Computed values

- Sc4ZrN4 (I4/m): r2SCAN ρ(300 K) for 8 nm × 8 nm wire (r2SCAN, SOC-corrected where applicable) 47.7 micro-ohm cm, electron transport relaxation time τ<sub>tr</sub> at room temperature (Drude model, r2SCAN, incl. any SOC correction) 16.3 fs, electrical resistivity due to phonon scattering at 77 K in the Ziman approximation, using r2SCAN with any correction for spin-orbit interaction 1.32 micro-ohm cm, unscreened plasma frequency (r2SCAN, spin-orbit corrected where applicable) 3.33 eV, phonon-limited TCR at room temperature (r2SCAN, including any SOC correction) 0.485 % per K, r2SCAN electrical resistivity anisotropy ratio (max/min, including any SOC correction) 1.65
- tetragonal CaPd<sub>2</sub>P<sub>2</sub> (#139): r2SCAN ρ(300 K) for 8 nm × 8 nm wire (r2SCAN, SOC-corrected where applicable) 20.0 micro-ohm cm, Drude transport lifetime τ<sub>tr</sub> at room temperature 9.4 fs, electrical resistivity due to phonon scattering at 77 K in the Ziman approximation, using r2SCAN with any correction for spin-orbit interaction 3.48 micro-ohm cm, unscreened plasma frequency ω<sub>p</sub> from the r²SCAN functional 5.10 eV, phonon-limited TCR at room temperature (r2SCAN, including any SOC correction) 0.362 % per K, r2SCAN electrical resistivity anisotropy ratio (max/min, including any SOC correction) 2.65
- orthorhombic Sr<sub>3</sub>ZnIn (#63): r2SCAN ρ(300 K) for 8 nm × 8 nm wire (r2SCAN, SOC-corrected where applicable) 80.4 micro-ohm cm, electron transport relaxation time τ<sub>tr</sub> at room temperature (Drude model, r2SCAN, incl. any SOC correction) 11.8 fs, electrical resistivity due to phonon scattering at 77 K in the Ziman approximation, using r2SCAN with any correction for spin-orbit interaction 15.96 micro-ohm cm, unscreened plasma frequency (r2SCAN, spin-orbit corrected where applicable) 2.42 eV, phonon-limited TCR at room temperature (r2SCAN, including any SOC correction) 0.340 % per K, r2SCAN electrical resistivity anisotropy ratio (max/min, including any SOC correction) 1.28
- orthorhombic Sc<sub>3</sub>Mg<sub>4</sub>Al (#71): r2SCAN ρ(300 K) for 8 nm × 8 nm wire (r2SCAN, SOC-corrected where applicable) 40.8 micro-ohm cm, electron transport relaxation time τ<sub>tr</sub> at room temperature (Drude model, r2SCAN, incl. any SOC correction) 16.2 fs, electrical resistivity due to phonon scattering at 77 K in the Ziman approximation, using r2SCAN with any correction for spin-orbit interaction 3.97 micro-ohm cm, unscreened plasma frequency (r2SCAN, spin-orbit corrected where applicable) 3.29 eV, phonon-limited TCR at room temperature (r2SCAN, including any SOC correction) 0.370 % per K, ratio of the resistivity along the least conductive direction to that along the most conductive 1.61
- rhombohedral Y<sub>5</sub>Ti<sub>3</sub>N<sub>8</sub> (#166): r2SCAN ρ(300 K) for 8 nm × 8 nm wire (r2SCAN, SOC-corrected where applicable) 57.0 micro-ohm cm, electron transport relaxation time τ<sub>tr</sub> at room temperature (Drude model, r2SCAN, incl. any SOC correction) 5.2 fs, electrical resistivity due to phonon scattering at 77 K in the Ziman approximation, using r2SCAN with any correction for spin-orbit interaction 5.61 micro-ohm cm, unscreened plasma frequency (r2SCAN, spin-orbit corrected where applicable) 4.77 eV, phonon-limited TCR at room temperature (r2SCAN, including any SOC correction) 0.401 % per K, r2SCAN electrical resistivity anisotropy ratio (max/min, including any SOC correction) 1.15
- Mg3Ag2 (I4/mmm): r2SCAN ρ(300 K) for 8 nm × 8 nm wire (r2SCAN, SOC-corrected where applicable) 14.3 micro-ohm cm, electron transport relaxation time τ<sub>tr</sub> at room temperature (Drude model, r2SCAN, incl. any SOC correction) 18.6 fs, electrical resistivity due to phonon scattering at 77 K in the Ziman approximation, using r2SCAN with any correction for spin-orbit interaction 0.81 micro-ohm cm, unscreened plasma frequency (r2SCAN, spin-orbit corrected where applicable) 7.77 eV, phonon-limited TCR at room temperature (r2SCAN, including any SOC correction) 0.356 % per K, ratio of the resistivity along the least conductive direction to that along the most conductive 1.09
- tetragonal Pd<sub>2</sub>Cu<sub>5</sub>Ga (#123), spin-orbit: if heavy: r2SCAN ρ(300 K) for 8 nm × 8 nm wire (r2SCAN, SOC-corrected where applicable) 19.8 micro-ohm cm
- δ′-niobium(III) nitride: r2SCAN ρ(300 K) for 8 nm × 8 nm wire (r2SCAN, SOC-corrected where applicable) 31.4 micro-ohm cm, electron transport relaxation time τ<sub>tr</sub> at room temperature (Drude model, r2SCAN, incl. any SOC correction) 28.5 fs, electrical resistivity due to phonon scattering at 77 K in the Ziman approximation, using r2SCAN with any correction for spin-orbit interaction 1.26 micro-ohm cm, unscreened plasma frequency (r2SCAN, spin-orbit corrected where applicable) 3.10 eV, phonon-limited TCR at room temperature (r2SCAN, including any SOC correction) 0.457 % per K, ratio of the resistivity along the least conductive direction to that along the most conductive 1.27
- rhombohedral Ca<sub>2</sub>As (#166), spin-orbit: if heavy: r2SCAN ρ(300 K) for 8 nm × 8 nm wire (r2SCAN, SOC-corrected where applicable) 144.1 micro-ohm cm
- Y2Cu2Ge3 (Cmcm): r2SCAN ρ(300 K) for 8 nm × 8 nm wire (r2SCAN, SOC-corrected where applicable) 47.9 micro-ohm cm, electron transport relaxation time τ<sub>tr</sub> at room temperature (Drude model, r2SCAN, incl. any SOC correction) 15.6 fs, electrical resistivity due to phonon scattering at 77 K in the Ziman approximation, using r2SCAN with any correction for spin-orbit interaction 5.89 micro-ohm cm, unscreened plasma frequency ω<sub>p</sub> from the r²SCAN functional 2.95 eV, phonon-limited TCR at room temperature (r2SCAN, including any SOC correction) 0.360 % per K, r2SCAN electrical resistivity anisotropy ratio (max/min, including any SOC correction) 3.09
- Nb3Mo3Al2 (R32): r2SCAN ρ(300 K) for 8 nm × 8 nm wire (r2SCAN, SOC-corrected where applicable) 134.9 micro-ohm cm, electron transport relaxation time τ<sub>tr</sub> at room temperature (Drude model, r2SCAN, incl. any SOC correction) 4.5 fs, electrical resistivity due to phonon scattering at 77 K in the Ziman approximation, using r2SCAN with any correction for spin-orbit interaction 17.08 micro-ohm cm, unscreened plasma frequency (r2SCAN, spin-orbit corrected where applicable) 3.03 eV, phonon-limited TCR at room temperature (r2SCAN, including any SOC correction) 0.366 % per K, ratio of the resistivity along the least conductive direction to that along the most conductive 1.01
- cubic Sc<sub>3</sub>AlO (#221), spin-orbit: if heavy: r2SCAN ρ(300 K) for 8 nm × 8 nm wire (r2SCAN, SOC-corrected where applicable) 50.1 micro-ohm cm
- orthorhombic CaAg<sub>10</sub>Al<sub>2</sub> (#69): r2SCAN ρ(300 K) for 8 nm × 8 nm wire (r2SCAN, SOC-corrected where applicable) 24.6 micro-ohm cm, electron transport relaxation time τ<sub>tr</sub> at room temperature (Drude model, r2SCAN, incl. any SOC correction) 15.9 fs, electrical resistivity due to phonon scattering at 77 K in the Ziman approximation, using r2SCAN with any correction for spin-orbit interaction 2.05 micro-ohm cm, unscreened plasma frequency (r2SCAN, spin-orbit corrected where applicable) 5.38 eV, phonon-limited TCR at room temperature (r2SCAN, including any SOC correction) 0.352 % per K, r2SCAN electrical resistivity anisotropy ratio (max/min, including any SOC correction) 1.15
- tetragonal Li<sub>3</sub>Mg<sub>4</sub>Ni (#123), spin-orbit: if heavy: r2SCAN ρ(300 K) for 8 nm × 8 nm wire (r2SCAN, SOC-corrected where applicable) 20.5 micro-ohm cm
- rhombohedral Zr<sub>2</sub>CO (#166): r2SCAN ρ(300 K) for 8 nm × 8 nm wire (r2SCAN, SOC-corrected where applicable) 23.2 micro-ohm cm, electron transport relaxation time τ<sub>tr</sub> at room temperature (Drude model, r2SCAN, incl. any SOC correction) 8.5 fs, electrical resistivity due to phonon scattering at 77 K in the Ziman approximation, using r2SCAN with any correction for spin-orbit interaction 1.42 micro-ohm cm, unscreened plasma frequency (r2SCAN, spin-orbit corrected where applicable) 5.85 eV, phonon-limited TCR at room temperature (r2SCAN, including any SOC correction) 0.424 % per K, r2SCAN electrical resistivity anisotropy ratio (max/min, including any SOC correction) 3.36
- hexagonal Ti<sub>6</sub>Si<sub>2</sub>B (#189): r2SCAN ρ(300 K) for 8 nm × 8 nm wire (r2SCAN, SOC-corrected where applicable) 18.7 micro-ohm cm, electron transport relaxation time τ<sub>tr</sub> at room temperature (Drude model, r2SCAN, incl. any SOC correction) 19.6 fs, electrical resistivity due to phonon scattering at 77 K in the Ziman approximation, using r2SCAN with any correction for spin-orbit interaction 2.29 micro-ohm cm, unscreened plasma frequency (r2SCAN, spin-orbit corrected where applicable) 2.99 eV, phonon-limited TCR at room temperature (r2SCAN, including any SOC correction) 0.415 % per K, r2SCAN electrical resistivity anisotropy ratio (max/min, including any SOC correction) 4.97
- cubic MgTi<sub>3</sub>N<sub>4</sub> (#221), spin-orbit: if heavy: r2SCAN ρ(300 K) for 8 nm × 8 nm wire (r2SCAN, SOC-corrected where applicable) 27.7 micro-ohm cm
- MoZn7 (Fm-3m): r2SCAN ρ(300 K) for 8 nm × 8 nm wire (r2SCAN, SOC-corrected where applicable) 41.4 micro-ohm cm, electron transport relaxation time τ<sub>tr</sub> at room temperature (Drude model, r2SCAN, incl. any SOC correction) 14.5 fs, electrical resistivity due to phonon scattering at 77 K in the Ziman approximation, using r2SCAN with any correction for spin-orbit interaction 2.81 micro-ohm cm, unscreened plasma frequency (r2SCAN, spin-orbit corrected where applicable) 4.42 eV, phonon-limited TCR at room temperature (r2SCAN, including any SOC correction) 0.359 % per K, r2SCAN electrical resistivity anisotropy ratio (max/min, including any SOC correction) 1.00
- beta-niobium subnitride (#162): r2SCAN ρ(300 K) for 8 nm × 8 nm wire (r2SCAN, SOC-corrected where applicable) 38.2 micro-ohm cm, Drude transport lifetime τ<sub>tr</sub> at room temperature 9.9 fs, electrical resistivity due to phonon scattering at 77 K in the Ziman approximation, using r2SCAN with any correction for spin-orbit interaction 4.22 micro-ohm cm, unscreened plasma frequency ω<sub>p</sub> from the r²SCAN functional 3.89 eV, phonon-limited TCR at room temperature (r2SCAN, including any SOC correction) 0.385 % per K, r2SCAN electrical resistivity anisotropy ratio (max/min, including any SOC correction) 1.34
- orthorhombic La<sub>2</sub>NiN (#63): r2SCAN ρ(300 K) for 8 nm × 8 nm wire (r2SCAN, SOC-corrected where applicable) 38.9 micro-ohm cm, electron transport relaxation time τ<sub>tr</sub> at room temperature (Drude model, r2SCAN, incl. any SOC correction) 8.2 fs, electrical resistivity due to phonon scattering at 77 K in the Ziman approximation, using r2SCAN with any correction for spin-orbit interaction 8.59 micro-ohm cm, unscreened plasma frequency (r2SCAN, spin-orbit corrected where applicable) 3.41 eV, phonon-limited TCR at room temperature (r2SCAN, including any SOC correction) 0.363 % per K, ratio of the resistivity along the least conductive direction to that along the most conductive 8.92
- monoclinic La<sub>3</sub>CoZn (#12): r2SCAN ρ(300 K) for 8 nm × 8 nm wire (r2SCAN, SOC-corrected where applicable) 185.1 micro-ohm cm, electron transport relaxation time τ<sub>tr</sub> at room temperature (Drude model, r2SCAN, incl. any SOC correction) 6.0 fs, electrical resistivity due to phonon scattering at 77 K in the Ziman approximation, using r2SCAN with any correction for spin-orbit interaction 39.76 micro-ohm cm, unscreened plasma frequency (r2SCAN, spin-orbit corrected where applicable) 2.14 eV, phonon-limited TCR at room temperature (r2SCAN, including any SOC correction) 0.340 % per K, r2SCAN electrical resistivity anisotropy ratio (max/min, including any SOC correction) 1.63
- tetragonal CoGa<sub>3</sub> (#136): r2SCAN ρ(300 K) for 8 nm × 8 nm wire (r2SCAN, SOC-corrected where applicable) 118.1 micro-ohm cm, electron transport relaxation time τ<sub>tr</sub> at room temperature (Drude model, r2SCAN, incl. any SOC correction) 10.9 fs, electrical resistivity due to phonon scattering at 77 K in the Ziman approximation, using r2SCAN with any correction for spin-orbit interaction 13.84 micro-ohm cm, unscreened plasma frequency (r2SCAN, spin-orbit corrected where applicable) 2.52 eV, phonon-limited TCR at room temperature (r2SCAN, including any SOC correction) 0.350 % per K, r2SCAN electrical resistivity anisotropy ratio (max/min, including any SOC correction) 1.04
- orthorhombic scandium digermanide (ScGe<sub>2</sub>) (#63): r2SCAN ρ(300 K) for 8 nm × 8 nm wire (r2SCAN, SOC-corrected where applicable) 24.4 micro-ohm cm, electron transport relaxation time τ<sub>tr</sub> at room temperature (Drude model, r2SCAN, incl. any SOC correction) 8.1 fs, electrical resistivity due to phonon scattering at 77 K in the Ziman approximation, using r2SCAN with any correction for spin-orbit interaction 2.95 micro-ohm cm, unscreened plasma frequency (r2SCAN, spin-orbit corrected where applicable) 5.58 eV, phonon-limited TCR at room temperature (r2SCAN, including any SOC correction) 0.363 % per K, ratio of the resistivity along the least conductive direction to that along the most conductive 2.43
- tetragonal LaB<sub>2</sub>C<sub>2</sub> (#127): r2SCAN ρ(300 K) for 8 nm × 8 nm wire (r2SCAN, SOC-corrected where applicable) 29.2 micro-ohm cm, electron transport relaxation time τ<sub>tr</sub> at room temperature (Drude model, r2SCAN, incl. any SOC correction) 15.4 fs, resistivity due to phonon scattering at 77 K, calculated with Ziman's formula 1.21 micro-ohm cm, unscreened plasma frequency (r2SCAN, spin-orbit corrected where applicable) 4.70 eV, phonon-limited TCR at room temperature (r2SCAN, including any SOC correction) 0.481 % per K, r2SCAN electrical resistivity anisotropy ratio (max/min, including any SOC correction) 2.14
- monoclinic Ti<sub>4</sub>NbN<sub>4</sub> (#12), spin-orbit: if heavy: r2SCAN ρ(300 K) for 8 nm × 8 nm wire (r2SCAN, SOC-corrected where applicable) 60.9 micro-ohm cm
- rhombohedral V<sub>5</sub>Al<sub>2</sub>C<sub>3</sub> (#166): r2SCAN ρ(300 K) for 8 nm × 8 nm wire (r2SCAN, SOC-corrected where applicable) 26.1 micro-ohm cm, electron transport relaxation time τ<sub>tr</sub> at room temperature (Drude model, r2SCAN, incl. any SOC correction) 17.4 fs, electrical resistivity due to phonon scattering at 77 K in the Ziman approximation, using r2SCAN with any correction for spin-orbit interaction 1.27 micro-ohm cm, unscreened plasma frequency (r2SCAN, spin-orbit corrected where applicable) 3.46 eV, phonon-limited TCR at room temperature (r2SCAN, including any SOC correction) 0.480 % per K, ratio of the resistivity along the least conductive direction to that along the most conductive 7.83
- rhombohedral TiVC<sub>2</sub> (#166): r2SCAN ρ(300 K) for 8 nm × 8 nm wire (r2SCAN, SOC-corrected where applicable) 38.8 micro-ohm cm, electron transport relaxation time τ<sub>tr</sub> at room temperature (Drude model, r2SCAN, incl. any SOC correction) 7.7 fs, electrical resistivity due to phonon scattering at 77 K in the Ziman approximation, using r2SCAN with any correction for spin-orbit interaction 1.85 micro-ohm cm, unscreened plasma frequency (r2SCAN, spin-orbit corrected where applicable) 4.85 eV, temperature coefficient of the phonon-limited resistivity at room temperature 0.465 % per K, r2SCAN electrical resistivity anisotropy ratio (max/min, including any SOC correction) 1.16
- orthorhombic Ba<sub>2</sub>CuGeSi<sub>2</sub> (#44), spin-orbit: if heavy: r2SCAN ρ(300 K) for 8 nm × 8 nm wire (r2SCAN, SOC-corrected where applicable) 52.0 micro-ohm cm
- orthorhombic MgTi<sub>2</sub>N<sub>3</sub> (#71), spin-orbit: if heavy: r2SCAN ρ(300 K) for 8 nm × 8 nm wire (r2SCAN, SOC-corrected where applicable) 33.1 micro-ohm cm
- C54 titanium digermanide: r2SCAN ρ(300 K) for 8 nm × 8 nm wire (r2SCAN, SOC-corrected where applicable) 28.3 micro-ohm cm, electron transport relaxation time τ<sub>tr</sub> at room temperature (Drude model, r2SCAN, incl. any SOC correction) 13.8 fs, electrical resistivity due to phonon scattering at 77 K in the Ziman approximation, using r2SCAN with any correction for spin-orbit interaction 1.75 micro-ohm cm, unscreened plasma frequency (r2SCAN, spin-orbit corrected where applicable) 5.02 eV, phonon-limited TCR at room temperature (r2SCAN, including any SOC correction) 0.378 % per K, ratio of the resistivity along the least conductive direction to that along the most conductive 1.20
- tetragonal LaGa<sub>2</sub>Al<sub>2</sub> (#139): r2SCAN ρ(300 K) for 8 nm × 8 nm wire (r2SCAN, SOC-corrected where applicable) 27.7 micro-ohm cm, electron transport relaxation time τ<sub>tr</sub> at room temperature (Drude model, r2SCAN, incl. any SOC correction) 8.5 fs, resistivity due to phonon scattering at 77 K, calculated with Ziman's formula 3.41 micro-ohm cm, unscreened plasma frequency (r2SCAN, spin-orbit corrected where applicable) 5.28 eV, phonon-limited TCR at room temperature (r2SCAN, including any SOC correction) 0.362 % per K, r2SCAN electrical resistivity anisotropy ratio (max/min, including any SOC correction) 1.57
- CaCu5-type LaCu<sub>5</sub>: r2SCAN ρ(300 K) for 8 nm × 8 nm wire (r2SCAN, SOC-corrected where applicable) 19.3 micro-ohm cm, Drude transport lifetime τ<sub>tr</sub> at room temperature 8.01 fs, electrical resistivity due to phonon scattering at 77 K in the Ziman approximation, using r2SCAN with any correction for spin-orbit interaction 4.52 micro-ohm cm, unscreened plasma frequency ω<sub>p</sub> from the r²SCAN functional 5.14 eV, phonon-limited TCR at room temperature (r2SCAN, including any SOC correction) 0.348 % per K, r2SCAN electrical resistivity anisotropy ratio (max/min, including any SOC correction) 2.28